First-principles data

At the HSE06 level, NaAuO2 [C2/m] shows a calculated E_g^dir of 3.49 eV, a crystallographic density D_x of 7.70 g/cm3 and an energy relative to competing phases of -107 meV per atom. At the linear response in PBEsol level, Ir3ScB [Pm-3m, #221] shows an electron-phonon coupling constant λ of 0.34. At the r²SCAN+rVV10 level, Mo6AgSe8 [R-3, #148] shows a ΔE_f of -0.55 eV per atom. At the r2SCAN level, B3 BeSe shows a V/N of 17.3 A^3/atom. At the optB86b-vdW level, LuOI [P4/nmm, #129] shows a crystallographic density D_x of 7.77 g/cm3 and an energy relative to competing phases of -87 meV per atom. At the r2SCAN level, RhCa4Li3N4 [Cmmm, #65] shows a total magnetic moment per atom of 0.00 μB/atom. At the r2SCAN level, VBeAl2 [I4/mmm] shows a total magnetic moment per atom of 0.24 μB/atom. According to r²SCAN+rVV10, PbBa2 [Pnma, #62] has a ΔE_f of -0.75 eV per atom. As measured, PbBa2 (Pnma) has a formation enthalpy of -201 kJ/mol. According to r²SCAN+rVV10, K2BrCl5 [P2_1/c, #14] has a V/N of 28.4 A^3/atom. According to r²SCAN+rVV10, LuTe4 [P4/nmm, #129] has a spectral width of the hyperbolic region of 2.12 eV, a CIELAB chroma of 20, a CIELAB lightness of 81, a CIE a* of 0.00, a b* of 20 and a minimum ħω_p over polarizations of 0.24 eV. According to linear response in PBEsol, AlMoTi2 [Fm-3m, #225] has an electron-phonon coupling constant λ of 0.42. According to r2SCAN, SnNb2Ti [P4_2/mmc, #131] has a largest atomic magnetic moment of 0.72 μB, a net magnetization of 0.20 T, a magnitude of the spin polarization at the Fermi level of 12 % and an energy change from FM to the most stable non-FM ordering of 8 meV per magnetic atom. At the r2SCAN level, InTb3N [Pm-3m, #221] shows a ΔE_f of -1.18 eV per atom. At the r²SCAN with independent particles and HSE06's gap, where absorption reaches 1 per μm level, Hg8Sb3O4F15 [P-1, #2] (remark: by direct transitions alone, 0.12 eV above the indirect gap) shows an E(α = 1 μm⁻¹) of 3.30 eV. According to r²SCAN+rVV10, CuCsO [Cmcm, #63] has a ΔE_f of -1.03 eV per atom. According to HSE06, Sr3As11P3 [P1, #1] has a calculated E_gap of 1.55 eV.